DFT results

RPBE gives Ta diffusion along the (11-21)[1-100] symmetric tilt grain boundary in hcp Ru (remark: the same calculation in r2SCAN missed its lab check) a segregation energy from its most stable site in bulk Ru (negative if bound) of -0.30 eV.